Crystal  Symmetry  Case  Method  Remark  Result
Ga + Rb system (two neutral atoms in free space)  -  vs. Ecm, classical scattering on the repulsive part of V(r), lowest state found  scalar-relativistic CCSD(T)  not checked against measurements  σMT(E = 100 eV) 4.28 Å²; σMT(E = 300 eV) 2.55 Å²; σMT(E = 1000 eV) 1.40 Å²; σMT(E = 3000 eV) 0.735 Å²
Sc2Rh5GaB2  P4/mbm  r2SCAN structure  GGA-PBEsol  -  (ρ₀λ)_a, constant mean free path 41.4 ×10⁻¹⁶ Ω m²; (ρ₀λ)_c, constant mean free path 17.7 ×10⁻¹⁶ Ω m²; ρ×λ figure of merit (constant mean free path, from the isotropic average of the conductivity tensor) 28.7 ×10⁻¹⁶ Ω m²
the aqueous equilibrium [Cu(NO3)(H2O)3] ⇌ [Cu(NO3)(OH)(H2O)]⁻ + H2O + H⁺  -  ligand, in any protonation state: nitrate  PBE0-D3(BJ)/SMD//B3LYP-D4 with 12 explicit outer waters  the same calculation in ωB97M-V/SMD missed its lab check; the method's mean absolute error on like measurements is 2.2 log units  acid ionization constant (pK_a) at 25 °C 6.8
gas-phase reaction GeMe3(NHEt) → GeMe3(NH2) + C2H4  -  -  transition-state theory on CCSD(T)//PBE0-D3(BJ)  not checked against measurements  log10 of the high-pressure-limit rate constant in s⁻¹ at 200 °C -16.9; log10 of the high-pressure-limit rate constant in s⁻¹ at 300 °C -11.6; log10 of the high-pressure-limit rate constant in s⁻¹ at 400 °C -7.9
gaseous GeCl⁻  -  triplet, anion of: chlorogermylidyne radical  ωB97X-D3(BJ)  -  germanium–chlorine distance 2.341 Å
the gas-phase reaction CH3CHO → CH3 + HCO  -  -  a collision-limit estimate on r²SCAN-D4//PBE0-D3(BJ) with Lindemann falloff  not checked against measurements  log10 of the upper-bound rate coefficient in s⁻¹ (300 °C, 100 Pa N2 buffer gas) -14.1
amorphous In-Zn oxide (In:Zn = 5:1)  -  Zn atom (neighbours O at 1.95, 2.01, 2.07 and 2.13 Å; nearest metal Zn at 3.26 Å), defect-free, quenched sample 1  r²SCAN  not checked against measurements; a learned potential made the glass  initial-state Zn 1s core-level binding energy shift relative to the Zn average in the defect-free film 0.18 eV
α-cristobalite SiO2(101) with 4.9 Q³ silanols/nm²  -  O atom (in a molecule with no bond to the surface; bonded to H and O; accepting an H bond from O, donating an H bond to O) of intact adsorbed H2O2, 0.61 nm⁻² coverage  PBEsol ΔSCF on r²SCAN+rVV10 geometries  its lab check passed, but had no case like this; less sure, as electrons probably drifted into a level that the hole pulls down  binding energy Eb of the oxygen 1s level with respect to the vacuum level of the surface without adsorbates (calibrated to one measured line) 540.35 eV; XPS chemical shift of O 1s from the substrate component 2.41 eV
gaseous AlClI  -  name: chloroiodoaluminium  ωB97X-D3(BJ)  -  q_Hirshfeld(Al) 0.35 e; q_Hirshfeld(Cl) -0.21 e; q_Hirshfeld(I) -0.14 e; Hirshfeld spin on Al 0.74; Hirshfeld spin on Cl 0.10; Hirshfeld spin on I 0.17
bare Mo(110)  -  reaction ZnEt2 → ZnEt* + Et* (ZnEt2 = diethylzinc) at a full inhibitor layer of (dimethylamino)trimethylsilane (bound by SiMe3(NMe2) → SiC5H14N* + ½ H2; 2.0 per nm²), 1.54 nm² cell  optB88-vdW//r²SCAN+rVV10  not checked against measurements; a lower path may exist; from a constrained structure, not a true saddle; the inhibitors move aside, over an unknown barrier; the top may be a constrained point on the way into the layer  apparent barrier (transition state vs. separated reactants) -0.22 eV; ΔETS = ETS(with inhibitor) − ETS(without inhibitor), best site on each surface 1.44 eV
amorphous InGaZnO4 (cooled at 3 K/ps)  -  O atom (bonded to 2 In and 1 Ga; 3.83 Å from the defect) at interstitial H (charge -1; as a hydroxyl; nearest metals Ga at 2.4 Å, In at 2.7 Å, Ga at 2.7 Å, In at 2.9 Å and Ga at 3.2 Å)  r²SCAN  such values missed their lab check; a learned potential made the glass; it may ionize in a larger cell; metals trap two of the electrons, and in HSE06 such forms are almost never as stable as charge +1  ¹⁷O QCC (C_Q) 4.83 MHz; ηQ 0.28
polar o-ZrO2 with 6.25% of the cations replaced by Ce  -  Zr30Ce2O64 SQS supercell, one configuration, matched to the polar phase's (001) plane at -2% biaxial strain, own lowest-energy orientation  r²SCAN+rVV10  -  cell volume per cation 34.30 Å3; mean biaxial stress (tension positive) -1.0 GPa
Ta (tantalum)  Im-3m, cubic  Cl_i migration, p(Cl2) = 1 bar, dilute-solution approximation, compound formation neglected  RPBE + harmonic transition-state theory on rescaled r²SCAN geometries and vibrations  not checked against measurements  log₁₀[Φ/(atoms m⁻¹ s⁻¹)] at 100 °C -24.7; log₁₀[Φ/(atoms m⁻¹ s⁻¹)] at 400 °C -5.9; log₁₀[Φ/(atoms m⁻¹ s⁻¹)] at 800 °C 2.8
gaseous GeH2MeCl⁻  -  doublet, anion of: chloro(methyl)germane  ωB97X-D3(BJ)  the ion is at best metastable  vibrational zero-point energy 1.373 eV; lowest vibrational frequency in the harmonic approximation 98 cm-1; highest harmonic frequency 3162 cm-1
a-InGaZnO (In:Ga:Zn = 1:1:2)  -  O atom (neighbours Ga at 1.83 Å (which has 4 O), Ga at 1.90 Å (4 O), Zn at 1.92 Å (3 O); 2.69 Å from the defect) at an O vacancy holding two H (charge +1; as two H on metals; the missing O was bonded to 1 Ga and 2 Zn; nearest metals Ga at 1.9 Å, Zn at 2.0 Å, Zn at 2.2 Å, Zn at 3.2 Å and Ga at 3.3 Å)  LAK on r²SCAN geometries  a learned potential made the glass; the structure isn't a minimum in HSE06; this form is never the stable one in HSE06  spin-up minus spin-down s-electron count in the atomic PAW sphere 0.001 electrons; p contribution to the atom's net spin in its projector augmented-wave (PAW) sphere 0.061 electrons
SiF(NH2)2(N(SiH3)2) + H2O → SiF(OH)(NH2)2 + SiH3(NHSiH3) (in water)  -  undissociated species, c = 1 mol/L, pure H2O as implicit solvent only  DLPNO-CCSD(T)/CBS//B3LYP-D4 plus ωB97M-V/SMD solvation  checked against only a few measurements  reaction free energy at 25 °C -40.5 kJ mol⁻¹
Ga,Nb-codoped polar orthorhombic ZrO2 (Pca2₁) with 6.25% Ga and 6.25% Nb on the cation sites  -  0 GPa, one Zr28Ga2Nb2O64 quasirandom supercell, spatially uniform +P to −P switching, tetragonal pathway  LDA  the same calculation in r2SCAN+rVV10 missed its lab check; real films switch at far lower fields  intrinsic coercive field from the maximum slope of the switching path, forward 7.1 MV/cm; backward-switching intrinsic Ec, from the steepest gradient of the energy–polarization path 7.1 MV/cm
disordered RuO2 adlayer on Ru(0001) with surface OH coverage of 3.8 per nm² (model of native RuOx on Ru)  -  reaction MoOCl4 → MoOCl3* + Cl*, A = 1.57 nm², P = 10 Pa  transition-state theory on optB88-vdW//r²SCAN+rVV10  r2SCAN+rVV10 missed its lab check on sticking probabilities; a lower path may exist; a structure isn't fully relaxed; includes a rearrangement of the surface; its electronic state is in doubt; one patch of a glass that a learned potential made; with estimated vibrations  common logarithm of the forward reaction rate coefficient (per second, from the adsorbed state) at 250 °C 3.7
O2 adsorbed on a (111) iridium surface already carrying 1.9 acetylacetonate groups per square nanometer  -  1.61 nm² cell, acac: acetylacetonate  RPBE//rev-vdW-DF2  the same calculation in rev-vdW-DF2 missed its lab check on clean surfaces; an adsorbed state may be short-lived; the clean surface's cell may differ in width  adsorption energy penalty vs. the clean surface (positive = weaker binding) -0.04 eV
gas-phase reaction TaI5 → TaI4 + I  -  -  CCSD(T)//PBE0-D3(BJ)  -  DH_298 (bond dissociation enthalpy) 181.5 kJ mol⁻¹
a-InGaZnO (In:Ga:Zn = 4:2:3)  -  O atom (bonded to 1 In, 1 Ga and 1 Zn; 2.74 Å from the defect) at interstitial H (charge -1; as a hydroxyl; nearest metals Zn at 2.6 Å, In at 2.6 Å, In at 2.7 Å, Ga at 2.8 Å and Ga at 3.1 Å)  r²SCAN  such values missed their lab check; a learned potential made the glass; it may ionize in a larger cell; metals trap two of the electrons, and in HSE06 such forms are almost never as stable as charge +1  ¹⁷O QCC (C_Q) 3.17 MHz; ηQ 0.40
dissociation of gaseous Si(NH3) into Si and NH3  -  -  CCSD(T)//ωB97X-D3(BJ)  not checked against measurements  bond dissociation energy D_0 0.92 eV
Al(C2H5)Br(ads) → Al(C2H5)(ads) + Br(ads) on Al-terminated Al3Ta(110)  -  -  rev-vdW-DF2  this method missed its lab check; the saddle has no imaginary mode on a rigid slab  activation energy from the adsorbed reactant 0.41 eV
monoclinic P21/c ZrO2  -  on a (001) polar-phase template at 0% epitaxial strain, each phase in its own minimum-energy orientation  r²SCAN  not checked against measurements  shortest lattice parameter of the pseudocubic cell 5.072 Å; intermediate-length cell edge in the pseudocubic setting 5.286 Å; largest pseudocubic lattice parameter 5.308 Å